DFT results

rhombohedral TlSbF₆ (space group R-3m), conduction electrons / r²SCAN + spin-orbit coupling / thermopower S with 1e+18 carriers/cm³ at 600 K: -674 uV/K / thermopower S with 1e+19 carriers/cm³ at 600 K: -476 uV/K / thermopower S with 1e+20 carriers/cm³ at 600 K: -281 uV/K / thermopower S with 1e+21 carriers/cm³ at 600 K: -112 uV/K
monoclinic CrGaO₃ (space group C2/c) / r²SCAN+U / highest lattice vibrational frequency: 788 cm-1 / highest LO phonon frequency at Γ: 784 cm-1 / average phonon wavenumber: 414 cm-1 / Debye temperature θD from the average phonon frequency: 794 K / largest phonon band gap: 0 cm-1 / ZPE: 77.0 meV per atom
tetragonal AlGaAg₂S₄ (space group I-4) / DFT (r2SCAN) / one-dimensional rms displacement of Ag atoms at 0 K: 0.054 Å / one-dimensional rms displacement of Ga atoms at 0 K: 0.044 Å / one-dimensional rms displacement of Al atoms at 0 K: 0.052 Å / one-dimensional rms displacement of S atoms at 0 K: 0.053 Å
orthorhombic EuSeO₃Cl (space group Pnma), T/K = 300 / DFT (r2SCAN) / κL along a in a single 100 nm grain: 0.58 W/m·K / single-grain lattice thermal conductivity κl (b axis, 100 nm grain): 1.5 W/m·K / intragrain lattice thermal conductivity along c for a grain size of 100 nm: 1.1 W/m·K